Q: What does DFT (PBE) give for Tm3Ni7B2 (R-3m)?
A: The D_calc is 9.94 g/cc, the energy relative to the most stable decomposition products is 10 meV atom⁻¹ and the D(EF) is 0.62 per eV per atom.

Q: What does DFT (PBE) give for Ti5In3Ga (P63/mcm)?
A: The formation energy is -0.20 eV/atom.

Task: estimate the DFT (PBE) result for Ir3In8 (Pm-3m).
Answer: D_calc 9.61 g/cc, energy relative to the most stable decomposition products 47 meV atom⁻¹, energy of cohesion 3.79 eV/atom and D(EF) 0.48 per eV per atom

Task: estimate the HSEsol result for RbBiHf2O6 (R3).
Answer: net magnetization 0.00 μB/atom

Q: What does DFT (r2SCAN) give for NaBaF3 (Pm-3m)?
A: The D_calc is 4.87 g/cc and the energy of cohesion is 4.73 eV/atom.

Q: What does vdW-DF-cx give for CuZnTaSe4 (I222)?
A: The V/N is 24.8 Å3/atom.

Task: estimate the hybrid DFT (HSE06) result for LuAcWO6 (P-31c).
Answer: calculated direct band gap 4.73 eV

Task: estimate the HSEsol result for BaGeTeO6 (P312).
Answer: formation energy -1.92 eV/atom